Calculated properties

compound  symmetry  system  method  remark  result
monoclinic zirconia  -  C–N complex (CO–NO), charge +2, spin 1/2, on the O site with 3 Zr at a mean 2.09 Å and the O site with 3 Zr at a mean 2.09 Å, about C1 symmetry, nucleus: C with 1 N at 1.23 Å and 2 Zr at 2.29 to 2.41 Å, part of the defect and with the most spin  DD-PBE0 on HSE06 geometries  -  isotropic ¹³C hyperfine coupling a 16.4 MHz; axial ¹³C hyperfine coupling b (A∥ = a + 2b) 36.3 MHz; net spin on the atom (in its Voronoi cell) 0.379 electrons
silicon carbide  P63mc, #186  WZ, [0001] tension, other σ_ij = 0  RPBE  not checked against measurements  engineering tensile strain at the peak stress 15 %
reaction Mo(N(CH3)2)4* → Mo(N(CH3)2)3* + N(CH3)2* on Mo(321) precovered with 7.2 C per nm²  -  lateral cell area: 1.67 nm²  harmonic transition-state theory on rev-vdW-DF2  this method missed its lab check on clean surfaces' barriers; the surface itself rearranges; an adsorbed state may be short-lived  log10 of the forward rate constant in s⁻¹ (200 °C) 11.9; log10 of the forward rate constant in s⁻¹ (300 °C) 12.2; log10 of the forward rate constant in s⁻¹ (400 °C) 12.3
monoclinic gallium oxide  -  K on the Ga site (KGa), 6-fold O-coordinated Ga site, mean distance 2.00 Å, total magnetic moment 0 μB for q = 0 and 1 μB for q = -1  HISS  one charge is never the lowest (negative U); this method missed its lab check  transition level above valence band (0/-1) 2.19 eV; transition level below conduction band (0/-1) 3.20 eV
Ti on the Al site at the Σ3 (111)[1-10] symmetric tilt grain boundary of CsCl-type RuAl  -  6.49 at/nm² of solute  PBEsol + Landauer transport  the same calculation in r2SCAN missed its lab check on pure metals' clean boundaries; the solute hardly binds there; the solute's site lies off the boundary plane; may not be converged  specific resistance added to the clean boundary's -0.15 fΩ m²; specific resistance 1.35 fΩ m²; mean electron reflection probability 65.1 %; Landauer conductance per area 0.4822 ×10¹⁵ S/m²
sapphire (alumina)  -  Mg–N complex (MgAl–NO), charge 0, spin 1, about C1 symmetry, nucleus: Al with 5 O at 1.83 to 1.96 Å and 1 N at 1.93 Å, 1.93 Å from the atom with the most spin  r²SCAN on HSE06 geometries  -  quadrupole coupling eQVzz/h of ²⁷Al -3.74 MHz; net spin on the atom (in its Voronoi cell) -0.001 electrons
IrAl  Pm-3m  Nb migration by the vacancy mechanism, on Ir's site, paired with a vacancy of Ir  RPBE on r²SCAN geometries  not checked against measurements; an upper bound; activation energies built on it missed their lab check  migration barrier (in all three dimensions) 4.40 eV; top of the highest hop in which the guest moves (above the lowest guest-vacancy pair) 3.02 eV
α-quartz silica  P3221, #154  S–H complex (S_O–H_i), net magnetization 1 μB (q = +2), 0 μB (q = +1), metastable geometry for q = +1  HISS  the same atoms are lower as another defect; the pair isn't bound at some charges; this method missed its lab check  transition level above valence band (+2/+1) 0.90 eV; transition level below conduction band (+2/+1) 8.08 eV
amorphous indium zinc oxide with an atomic In:Zn ratio of 2:1  -  H on metal at an O vacancy holding two H (charge 0)  HSE06 on r²SCAN geometries  such values missed their lab check, which had only other elements; a learned potential made the glass; some sites aren't minima in HSE06; some sites include a lasting rearrangement of the glass  size of the quadrupole coupling C_Q of ²H (mean over 16 sites) 0.057 MHz; size of the quadrupole coupling C_Q of ²H (lowest of 16 sites) 0.035 MHz; size of the quadrupole coupling C_Q of ²H (highest of 16 sites) 0.079 MHz; scatter (1σ) of the size of the quadrupole coupling C_Q of ²H (over 16 sites) 0.012 MHz; size of the quadrupole coupling C_Q of ²H (mean over the 10 sites where it's bonded to 2 In) 0.054 MHz; size of the quadrupole coupling C_Q of ²H (mean over the 3 sites where it's bonded to 1 In and 1 Zn) 0.067 MHz
the reaction H2* → 2 H* on Ru/Si-terminated CsCl-type RuSi(110) precovered with 14.4 H per nm²  -  0.97 nm² cell  harmonic transition-state theory on RPBE//rev-vdW-DF2  getting through the layer probably has a higher barrier  log10 of the forward rate constant in s⁻¹ (200 °C) 8.3; log10 of the forward rate constant in s⁻¹ (300 °C) 8.6; log10 of the forward rate constant in s⁻¹ (400 °C) 8.8; log10 of the backward rate constant in s⁻¹ (300 °C, per site at unit coverages) 12.4; log10 of the reaction probability per collision from the gas (300 °C, if the layer doesn't block it) -3.7
bare m-HfO2(001) surface  -  surface Hf atom (bonded to 6 O, and to O of the adsorbate; 1.0 Å below the adsorbate-free surface's top heavy atom) beside reacted Si(OEt)4 (split into C6H15O3Si (on Hf and O) and C2H5O (on Hf)), adsorption density 0.95 nm⁻²  r²SCAN ΔSCF on r²SCAN+rVV10 geometries  its lab check passed, but had no case like this; the surface is metastable, as it has a lower form; its calibration, in a metal, may not carry over; other products may be lower; less sure for a transition metal in a compound  core-level Hf 4f7/2 binding energy (from the vacuum level of the adsorbate-free surface, calibrated to one measured line) 21.96 eV
threefold-coordinated Si atom (Si_2O≡Si•) near the interface of La-doped HfO2/SiO2 on Si(001)  -  0.5 Å into the Si from interface 1, the upper (001) face of Si against SiO2, total charge +1, reaction: Si-H → bare Si + H in a nearby bond  r²SCAN + transition-state theory with a kT/h prefactor  one path at one site in one model; the same calculation in HSE06 missed its lab check  log10 of the zero-point-corrected reverse rate per second (at 125 °C) 6.8; log10 of the zero-point-corrected reverse rate per second (at 400 °C) 9.5
thermal ALD of NiAl on Al/Ni-terminated NiAl(110) from Ni(iPr-amd)2, then Al(C2H5)3  -  doses: 10 Pa for 2 s then 100 Pa for 10 s, with 5 s purges, iPr-amd: N,N'-diisopropylacetamidinate  a mean-field microkinetic model on r²SCAN+rVV10//rev-vdW-DF2 (worse than guessing on published processes)  this model missed its lab check; the precursor already loosens a ligand as it lands; the model has no sink for the precursor's carbon, so any that stays limits growth; no growth of NiAl, with solid C favoured; that may be false, as this functional puts deposition too far uphill  net Al growth per cycle (100 °C) 0.00 atoms/nm²; net Ni growth per cycle (100 °C) 0.00 atoms/nm²
polar orthorhombic (Pca21) ZrO2 with Sr on 6.25% of the cation sites and Mo on 6.25% of the cation sites  -  stress-free, one quasi-random Zr28Sr2Mo2O64 cell, uniform polarization reversal with oxygen crossing the cation planes, through Pbcm  DFT-LDA  not checked against measurements  switching barrier 108.8 meV per formula unit; energy of the reversed state relative to the start, with the dopants left in place 2.4 meV per formula unit; spontaneous polarization (half the charge switched along c) 67.3 μC/cm²
(100) silicon with a 2×1 dimer reconstruction and every dimer atom singly H-terminated  -  etch step (*Si)2(*SiH)Si• + XeF2(g) → (*Si)2(*SiH)SiF + XeF(g) (the dangling bond taking F from XeF2), 1.18 nm² slab model  HSE06-D3(BJ)//r²SCAN+rVV10  not checked against measurements; other bonds change too  reaction energy (from the separated reactants to the separated products) -3.28 eV; reaction energy (from the separated reactants to the adsorbed products, before desorption) -6.34 eV; desorption energy of the gaseous product 3.06 eV
a-SiO2/(-201) β-Ga2O3 heterostructure  -  O atom (bonded to 1 H at 0.96 Å and 3 Ga at 1.98 to 2.14 Å; bonded to the added H; 1.3 Å into the β-Ga2O3 from the interface) at interstitial H (charge +1; 0.3 Å into the β-Ga2O3 from the interface) in a stack  HSE  one small model of the interface; a lower structure may be missing  intrinsic-atomic-orbital (IAO) charge of O (ground state) -0.68 e
Au(111) (clean surface)  -  ordered monolayer of the amine C18H39N (R-NH2 → RNH2*, R = octadecyl)  rev-vdW-DF2  not checked against measurements; without the herringbone reconstruction; a small difference, which magnifies errors; at one density or more, not every molecule is bonded to the surface  reaction energy per added molecule (on going from 3.92 to 4.58 per nm², negative if favourable) -1.2 eV; reaction energy per added molecule (on going from 4.58 to 5.49 per nm², negative if favourable) -2.9 eV
gaseous Co(acac)(C2H4)⁺  -  quartet, cation of: (acetylacetonato)(ethylene)cobalt  ωB97M-V//ωB97X-D3(BJ)  -  electronic energy of the doublet relative to the quartet 0.49 eV
ordered Hf0.5Zr0.5O2  P-1, #2  Rh on the Zr site (RhZr), ordered compound, μ_i set to the pure elements  HSE  a hybrid suits this metal reservoir poorly; not checked against measurements  formation energy with Fermi level at valence band top (charge -3) 20.05 eV
gas-phase reaction of IrH(PF3)3 with CH3CH2I giving the oxidative-addition product IrH(C2H5)I(PF3)3  -  -  r²SCAN-D4//ωB97X-D3(BJ)  the same calculation in ωB97M-V missed its lab check on transition metals' reaction enthalpies  reaction enthalpy at 298 K -137.3 kJ/mol
SiO2/Si(110) stack  -  O atom (bonded to 2 Si at 1.60 to 1.65 Å with an angle of 159°; 2.9 Å from the defect's centre; 0.4 Å into the amorphous SiO2 from the interface) at interstitial H (charge -1; 1.1 Å into the amorphous SiO2 from the interface) in a stack  r²SCAN ΔSCF on HSE06 geometries  atoms' shifts narrowly missed their lab check; one small model of the interface  core-level O 1s binding-energy shift (relative to the same atom without the defect) -0.51 eV
bare Ru(0001)  -  band of the symmetric C-H stretch of CH3 bonded to C (2 modes per cell) at the reacting site after the step ZnEt2 → ZnEt* + Et*, 1.0 nm² cell  GGA-PBEsol  such values missed their lab check in r2SCAN+rVV10; the product may have lower forms  harmonic wavenumber (intensity-weighted mean) 2921 cm-1
wurtzite gallium nitride  -  Mn–Zn complex (MnGa–ZnGa), most stable configuration of each charge state  DD-r²SCAN  not checked against measurements  relaxation volume (charge 0) 1.2 Å³; slope of the formation energy with tensile biaxial strain in the (001) plane (charge 0) -65 meV/%; slope of the formation energy with tensile strain under uniaxial stress along [100] (charge 0, minimum over orientations) -60 meV/%; slope of the formation energy with tensile strain under uniaxial stress along [100] (charge 0, maximum over orientations) -3 meV/%
near-interface N vacancy in SiO2/Si3N4  -  in the amorphous Si3N4, 0.7 Å away from interface 1  r²SCAN  one site in one model; a metastable level in HSE06; the defect moves or rebonds away from this site; the same calculation in HSE06 missed its lab check  transition level above valence band of amorphous Si3N4 (+1/0) 2.65 eV
non-crystalline In–Ga–Zn oxide with [In]:[Ga]:[Zn] = 2:3:1  -  O atom (neighbours Ga at 1.82 Å (which has 4 O), Ga at 1.93 Å (5 O), In at 2.19 Å (5 O), Zn at 2.31 Å (5 O); 2.58 Å from the defect) at an O vacancy (charge +2; the missing O was bonded to 2 In, 1 Ga and 1 Zn; nearest metals In at 2.3 Å, Zn at 2.3 Å, In at 2.9 Å, Ga at 2.9 Å and Ga at 3.4 Å)  HSE06 ΔSCF on r²SCAN geometries  not checked against measurements; a learned potential made the glass; without the cell's charged background, about 0.2 eV higher per unit of positive charge  core-level O 1s binding-energy shift (relative to its element's mean in the defect-free film) -0.04 eV
the product complex of the gas-phase abstraction RhH(CO)4 + O → Rh(CO)4 + OH  -  triplet  r²SCAN-D4//ωB97X-D3(BJ)  not checked against measurements  enthalpy at 298 K relative to the separated reactants -237.5 kJ/mol
reaction Si3H8* → SiH3SiH2SiH2* + H* on Si-terminated PtSi(011) (axes b < a < c) precovered with 3.8 CH3 per nm²  -  lateral cell area: 1.58 nm²  r²SCAN+rVV10//rev-vdW-DF2  not checked against measurements  reaction energy (each species adsorbed separately) -1.62 eV
amorphous indium gallium oxide with an atomic In:Ga ratio of 3:1  -  In atom (bonded to 5 O at 2.07 to 2.28 Å), non-defective cell, melt-quench realization 6  HSE06 on r²SCAN geometries  such values missed their lab check, which had only other elements; a learned potential made the glass  quadrupole coupling C_Q of ¹¹⁵In -283 MHz
wurtzite AlN  P63mc  Ti on Al's site next to interstitial H, charge +1, spin 1/2, about Cs symmetry, nucleus: Al with 4 N at 1.88 to 1.90 Å, 3.21 Å from the atom with the most spin  HSE  this charge is never the stable one; the isotropic part lacks core polarization  isotropic ²⁷Al hyperfine coupling a 16.0 MHz; axial ²⁷Al hyperfine coupling b (A∥ = a + 2b) 1.28 MHz
Si(OSiH3)2(OH)–OH + H2O (aqueous Si–O cleavage assisted by H3PO4, SiO2 cluster model)  -  3 additional explicit water molecules, 1 M etchant, associative mechanism  PBE0-D3(BJ)/SMD//B3LYP-D4  this method missed its lab check  Gibbs energy barrier at 25 °C (largest rise from the reactants or any minimum reached first) 77.3 kJ/mol; log10 of the Eyring rate per bond in s⁻¹ (25 °C, 1 mol/L of etchant) -0.7
gas-phase protolysis Si(CH3)3(N(CH3)2) + CH3SH → Si(CH3)2(N(CH3)2)(SCH3) + CH4  -  -  ωB97X-D3(BJ)  -  activation entropy at 298 K and 1 bar (from separated reactants, singlet path) -188.6 J/(mol K); zero-point contribution to the activation enthalpy (from separated reactants, singlet path) 3.8 kJ/mol
reaction Al(hfac)(CH3)2* → Al(hfac)(CH3)* + CH3* on Al/Cu-terminated θ-CuAl2(101)  -  hfac: hexafluoroacetylacetonate  RPBE//rev-vdW-DF2  this method puts whole depositions too far uphill  reaction energy (each species adsorbed separately) -0.53 eV